Crystal	Space group	System	Theory	Electron affinity [eV]
rhombohedral ordered Hg0.8Zn0.2Se(11-20) surface	R3m	slab thickness = 8.5 Å	PBEsol	4.67
monoclinic ordered Sc0.6Ga0.4N(1 0 0) surface	C2/m	slab thickness = 18.0 Å	PBEsol	3.48
CaAgAs	P63/mmc	(11-20) surface, 8.8 Å film	PBEsol	3.76
monoclinic Cs2AuCuO2(0 1 0) surface	C2/m	slab thickness = 11.6 Å	PBEsol+U	1.00
monoclinic Pb3Se2Te(0 1 0) surface	P21/m	slab thickness = 8.8 Å	PBE	3.60
cubic BaF2(1 1 1) surface	Fm-3m	slab thickness = 14.4 Å	HSE06@PBE	0.93
monoclinic ordered Hf0.8Ti0.2Se2	C2/m	freestanding sheet, 1L	r²SCAN+D3(BJ)	5.33
tetragonal SiS2(1 1 0) surface	I-42d	slab thickness = 7.6 Å	PBE+D3	4.44